First-principles data

a-InGaZnO$_{4}$ at a low density of 5.53 g/cm³ (defect-free, quenched sample 4) was studied in r²SCAN ΔSCF (remark: such values missed their lab check; a learned potential made the glass), where its mean O 1s − In 3d core-level binding energy difference minus that of crystalline In$_{2}$O$_{3}$ equals 0.22 eV, its offset of the mean oxygen 1s minus gallium 2p binding-energy difference from the crystalline beta-Ga$_{2}$O$_{3}$ value equals -0.29 eV and its mean O 1s − Zn 2p core-level binding energy difference minus that of crystalline ZnO equals -0.35 eV.